First-principles data

film of Nb3Al2C(100) (P4132) on HfO2(001) (Pbca), coincidence cell 2 / r2SCAN+rVV10 (remark: this method failed a lab check: work of separation) / work of separation: 2.21 J/m²
film of Au(110) (Fm-3m) on BaMgF4(010) (Cmc21) / r2SCAN+rVV10 / shortest distance across: 2.52 Å / interface dipole: 0.749 eV
MoO3/PtSe2 heterobilayer / r2SCAN+rVV10 (remark: unreliable, as it has next to no gap) / binding energy: 10.9 meV/Å² / spacing: 3.00 Å
tetragonal Hf3Rh2C2 (space group I4/mmm), (112) facet / r2SCAN / surface energy: 2.3 J/m2
BiInO3(100) (Pna21)/MgAl2O4(110) (Fd-3m) stack / r2SCAN+rVV10 with HSE06 band edges / valence offset (film less substrate): 0.887 eV / conduction offset (film less substrate): -2.54 eV
InxGa1−xP (x = 0.5)/In0.3125Al0.6875As0.625P0.375 heterostructure (substrate: GaAs(001)) / HSE06 + SOC / electron barrier from the first layer into the second: 0.0175 eV / hole barrier from the first layer into the second: -0.0330 eV / calculated first layer's gap: 1.94 eV / calculated second layer's gap: 1.92 eV
film of CdS(0001)A (P63mc) on Bi2Se3(0001) (R-3m) / r2SCAN+rVV10 / work of separation: 0.370 J/m² / shortest distance across: 2.99 Å / interface dipole: 0.398 eV
film of TlErS2(0001) (R-3m) on BaMg2As2(0001) (P-3m1) / r2SCAN+rVV10 / work of separation: 0.285 J/m² / shortest distance across: 2.90 Å / interface dipole: -0.144 eV
film of Co2B(211) (I4/mcm) on Cu(110) (Fm-3m), coincidence cell 3 / r2SCAN+rVV10 / work of separation: 3.44 J/m² / shortest distance across: 2.05 Å / contact potential: 0.380 eV
film of YGe(010) (Cmcm) on ScPd3(110) (Pm-3m) / r2SCAN+rVV10 / work of separation: 3.37 J/m² / shortest distance across: 2.50 Å / contact potential: -1.96 eV
SrHfO3/SrTiO3 heterostructure (substrate: KTaO3(001)) / a dielectric-dependent hybrid + SOC / hole barrier from the first layer into the second: -0.741 eV / calculated first layer's gap: 6.31 eV / calculated second layer's gap: 3.37 eV
HfSiO4(101) (I41/amd)/Sr3V2O8(01-15) (R-3m) stack / r2SCAN+rVV10 with HSE06 band edges / valence offset (film less substrate): 0.0701 eV / conduction offset (film less substrate): 2.13 eV
film of Au(110) (Fm-3m) on ZnGa2O4(110) (Fd-3m), coincidence cell 3 / r2SCAN+rVV10 / shortest distance across: 2.13 Å / interface dipole: -0.570 eV
rhombohedral Ba4O3 (space group R-3m) / r2SCAN / density: 5.40 g/cm³ / energy above competing phases: 57 meV/atom / cohesive energy: 4.70 eV/atom / states at Fermi level: 0.40 per eV per atom
film of VTc(100) (Pm-3m) on AgSbF6(100) (Ia-3) / r2SCAN+rVV10 (remark: this method failed a lab check: work of separation) / work of separation: 4.09 J/m²
MgF2(100) (P42/mnm)/ZnSnF6(11-20) (R-3) stack / r2SCAN+rVV10 with HSE06 band edges / valence offset (film less substrate): 0.0522 eV / conduction offset (film less substrate): 3.36 eV
monoclinic MnNi3Ge2 (space group P21/m), partner: Cu(001) / r2SCAN+rVV10 / work of adhesion to Cu(001) by r2SCAN+rVV10: 2.99 J/m² / wetting ratio with Cu(001) by r2SCAN+rVV10: 0.73 / energy of the interface with Cu(001) by r2SCAN+rVV10: 0.53 J/m²
film of Cu3Au(111) on tetragonal zirconia-structured HfO2(101) / r2SCAN+rVV10 / spacing: 2.13 Å
Fd-3m SrPd2(111) on Pn-3m SiC2N4(111) / r2SCAN+rVV10 with HSE06 band edges (remark: this method failed a lab check: a barrier's change between two metals on one substrate) / electron barrier: 1.66 eV / hole barrier: 3.90 eV
film of NbN(100) (Fm-3m) on Cu(111) (Fm-3m) / r2SCAN+rVV10 / work of separation: 1.96 J/m² / shortest distance across: 2.58 Å / contact potential: -1.71 eV
P3121 BaZnO2(10-10) on Fm-3m Rb2PtCl6(111) / r2SCAN+rVV10 / work of separation: 0.468 J/m² / shortest distance across: 2.54 Å / interface dipole: -0.532 eV
monoclinic BaCaGeS4 (space group P21/m) / HSE06 / least vertical distance from the electrons' band to the next, near its edge, in HSE06, up to 5 eV: 0.10 eV
film of ZrGe2(010) (Cmcm) on LaP(100) (Fm-3m) / r2SCAN+rVV10 (remark: this method failed a lab check: work of separation) / work of separation: 1.50 J/m²
Amm2 BaTiO3(010) on P2/c GdTaO4(001) / r2SCAN+rVV10 with HSE06 band edges (remark: 4f levels left out) / valence offset (film less substrate): -0.258 eV / conduction offset (film less substrate): -2.35 eV
film of Cu3Sn(001) (Pmmn) on CdGeAs2(110) (I-42d) / r2SCAN+rVV10 (remark: this method failed a lab check: work of separation) / work of separation: 1.29 J/m²
film of Al(111) (Fm-3m) on Bi2Ti4O11(20-1) (C2/c), coincidence cell 3 / r2SCAN+rVV10 (remark: this method failed a lab check: work of separation) / work of separation: 0.802 J/m²
Mg2Si(110) (Fm-3m)/CuGaS2(110) (I-42d) stack, coincidence cell 2 / r2SCAN+rVV10 with HSE06 band edges / valence offset (film less substrate): 0.694 eV / conduction offset (film less substrate): -0.952 eV
PbTi3O7(100) (P21/m)/GeTe(11-20) (R3m) stack / r2SCAN+rVV10 with HSE06 band edges / valence offset (film less substrate): -2.69 eV / conduction offset (film less substrate): -0.107 eV
film of HfSiO4(100) (I41/amd) on InP(110) (F-43m) / r2SCAN+rVV10 / work of separation: 0.944 J/m² / shortest distance across: 2.24 Å / interface dipole: 0.265 eV
P-6c2 BaTiSi3O9(11-20) on Ibam SiS2(100) / r2SCAN+rVV10 with HSE06 band edges / valence offset (film less substrate): -2.49 eV / conduction offset (film less substrate): -1.30 eV
InSb(100) (F-43m)/HgCdTe2(001) (P-4m2) [zincblende (100)] stack / r2SCAN+rVV10 with HSE06 band edges / valence offset (film less substrate): 0.513 eV / conduction offset (film less substrate): 0.169 eV
film of Au(100) (Fm-3m) on ZrO2(11-1) (P21/c), coincidence cell 2 / r2SCAN+rVV10 / shortest distance across: 2.19 Å / interface dipole: 0.499 eV